At the a mean-field microkinetic model on rev-vdW-DF2 (worse than guessing on published processes) level, Ru growth on Ru(0001) by thermal ALD, half-cycle A: RuOF4, half-cycle B: (CH3)3CNH2 (doses: 10 Pa for 2 s then 100 Pa for 10 s, with 5 s purges) (remark: this model missed its lab check; no growth of Ru, with solid RuO2 favoured; that may be false, as this functional puts deposition too far uphill; not yet steady) shows a net GPC (Ru, 400 °C) of 0.00 atoms/nm².